Computed values

When Pt$_{2}$IrV$_{3}$ [C2/m, monoclinic] is calculated with GGA-PBEsol, the formation energy is -0.57 eV/atom.